DFT results

We ran DFT (r2SCAN) on TiTa2AgZnSn2Ge (P4, #75) and found that its ρ_calc is 9.96 g/cm^3, its energy above the lowest-energy combination of other phases is 145 meV per atom, its energy of cohesion is 4.53 eV/atom and its density of states at the Fermi level is 0.41 per eV per atom.

We ran DFT (r2SCAN) on La3Ag3Al2 (Pmm2) and found that its ρ_calc is 6.57 g/cm^3, its energy of cohesion is 3.81 eV/atom and its density of states at the Fermi level is 0.602 per eV per atom.